Computed values

r2SCAN run on IrAlSi (Pmn21) finished: calculated electronic band gap = 0.00 eV
r2SCAN+rVV10 run on Na2SrOsCl8 (P2/m) finished: calculated electronic band gap = 0.72 eV
HSE06 run on Li3TbEr2Se6 (C2/m) (remark: 4f levels left out) finished: calculated electronic band gap = 2.39 eV
HSE06 run on C3H3N5O4 (P21/c) finished: calculated electronic band gap = 4.33 eV
HSE06 run on Rb2ThBr2Cl4 (I4/mmm) finished: calculated electronic band gap = 5.77 eV
GW (G0W0 from r2SCAN) run on BiCd4O(BO3)3 (Cm) finished: calculated electronic band gap = 4.00 eV
r2SCAN run on CaMnNiGe2 (I-4m2) finished: calculated electronic band gap = 0.00 eV
HSE06 run on MnAlCl5 (C2/c) finished: calculated electronic band gap = 5.21 eV
HSE06 run on CsRb2SrBr5 (Immm) finished: calculated electronic band gap = 5.00 eV
HSE06 run on Rb2Ni(SeO4)2·6H2O (P21/c) finished: calculated electronic band gap = 5.56 eV
HSE06 run on Ra2AcBiO6 (R-3) finished: calculated electronic band gap = 3.39 eV
HSE06 run on C36 HfFe2 (P63/mmc) finished: calculated electronic band gap = 0.00 eV
HSE06 run on BaYbCdSb2 (Cmc21) finished: calculated electronic band gap = 0.39 eV
r2SCAN run on NiCr2Te4 (Fd-3m) finished: calculated electronic band gap = 0.00 eV
HSE06 run on Th2RuBr2 (R-3m) finished: calculated electronic band gap = 0.00 eV
r2SCAN run on Ca3Cu7Zn2 (R-3m) finished: calculated electronic band gap = 0.00 eV